DFT results

Crystal & Symmetry & System & Theory & Substitution energy [eV] \\
\hline
ordered Ba$_{0.25}$Sr$_{0.75}$O & #221 & P$_{O}$ (next to 6 Sr), 1 of 16 replaced & GGA-PBEsol & 5.7 \\
A15 V$_3$Pt & - & Cr$_{Pt}$, 1 of 8 replaced & PET-OMat-S (machine-learned potential) & 1.1 \\
Pt$_3$Ag$_5$ & #166 & Au$_{Ag}$ (site 1 of 3), 1 of 20 replaced & r2SCAN meta-GGA & 0.0 \\
Ba$_4$SbSe$_2$Br & #139 & S$_{Se}$, 1 of 8 replaced & PET-OMat-S (machine-learned potential) & 0.1 \\
CuCNS & #186 & Ti$_{Cu}$, 1 of 8 replaced & MACE-MPA-0 (machine-learned potential) & -0.5 \\
TaCo$_2$Al & #225 & Mn$_{Al}$, 1 of 8 replaced & r2SCAN meta-GGA & 0.8 \\
LaCu$_2$Sb$_2$ & #67 & Pb$_{Sb}$ (4-fold site), 1 of 12 replaced & GGA-PBEsol & 0.4 \\
Fe$_{11}$Si$_5$ & #221 & Cu$_{Fe}$ (next to 3 Fe and 5 Si), 1 of 22 replaced & r2SCAN meta-GGA & 0.4 \\